{"compound": "C₆N₃Ta₈ (0001)", "space_group": "P-31m", "method": "r2SCAN", "specific surface energy [J m-2]": 1.46}
{"compound": "cubic perovskite O₃PaRb (310)", "method": "r2SCAN+rVV10", "specific surface energy [J m-2]": 1.21}
{"compound": "Cu₃Hg₂Pd₂ (105)", "space_group": "I4mm", "method": "r2SCAN", "specific surface energy [J m-2]": 1.10}
{"compound": "Ba7Bi3", "space_group": "I4/mmm", "system": "(103) surface", "method": "r2SCAN+rVV10", "specific surface energy [J m-2]": 0.46}